Calculated properties

compound, space group, case, theory, remark, result
TiSeTe, -, 2D slab, PBEsol, doubtful, work function Φ 5.06 eV
InGa3Te2Se2, P3m1, -1.6% biaxial strain in the (0001) plane, SevenNet-0+D3(BJ) (machine-learned potential), -, cell volume per atom 27.7 A^3/atom
Mn2FeCo, "Pmm2, no. 25", -, PBE, doubtful, lowest ω_opt(Γ) (< 0 if imaginary) 160.9 cm^-1
IrMn, Cmmm, -, r2SCAN, not the ground state, net magnetic moment μ 2.10 μB per atom